DFT results

PBEsol ΔSCF on r2SCAN+rVV10 geometries gives a surface Si atom (bonded to 3 Si, and to Mg of the adsorbate; level with the adsorbate-free surface's top heavy atom; one of 2 alike) beside intact adsorbed MgCp2 on bare (100)-oriented silicon surface with asymmetric dimers in a primitive (2×2) pattern (coverage 0.85 per nm²) (remark: its lab check passed, but had no case like this; partly dissociated, with a bond stretched by over 18%) a core-level Si 2p3/2 binding energy (from the vacuum level of the adsorbate-free surface, calibrated to one measured line) of 103.98 eV and a core-level Si 2p3/2 binding-energy shift (relative to the substrate's own line) of -0.36 eV.
PBEsol ΔSCF on r2SCAN+rVV10 geometries predicts that a surface Si atom (bonded to 5 O; 2.0 Å below the adsorbate-free surface's top heavy atom) beside reacted SiHCl3 (split into Cl3Si (on O) and H (on Si)) on dried a-SiO2 with strained, exposed Si atoms and 1.4 free OH groups per nm² (coverage 0.69 per nm²) (remark: its lab check passed, but had no case like this; one small patch, and a learned potential made the glass; the surface is metastable, as it has a lower form; other products may be lower) has a core-level Si 2p3/2 binding energy (from the vacuum level of the adsorbate-free surface, calibrated to one measured line) of 109.29 eV and a core-level Si 2p3/2 binding-energy shift (relative to the substrate's own line) of 0.72 eV.
PBEsol ΔSCF on r2SCAN+rVV10 geometries gives a surface Si atom (bonded to 2 Si and 3 Ti, and to C of the adsorbate; 0.1 Å above the adsorbate-free surface's top heavy atom) beside intact adsorbed CO on pristine (001) facet of C54-type TiSi2 (coverage 0.64 per nm²) (remark: its lab check passed, but had no case like this; the thin slab distorts; the surface is metastable, as it has a lower form) a core-level Si 2p3/2 binding energy (from the Fermi level, calibrated to one measured line) of 99.45 eV and a core-level Si 2p3/2 binding-energy shift (relative to the substrate's own line) of 0.29 eV.
HSE06 ΔSCF on r2SCAN+rVV10 geometries predicts that a Si atom (in SiH2; bonded to 2 H, and to N of the surface) of the adsorbed product of the step N-SiH3* + H → N-SiH2* + H2 (earlier: SiH3(NiPr2) binds at N-H and loses NiPr2 as HNiPr2) on (0001) surface of β-Si3N4 with NH2 and NH coverages of 6.0 and 6.0 nm⁻² (coverage 0.67 per nm²) (remark: its lab check passed, but had no case like this; the product may have lower forms; less sure, as electrons probably drifted into a level that the hole pulls down) has a core-level Si 2p3/2 binding energy (from the vacuum level of the adsorbate-free surface, calibrated to one measured line) of 104.88 eV and a core-level Si 2p3/2 binding-energy shift (relative to the substrate's own line) of 0.20 eV.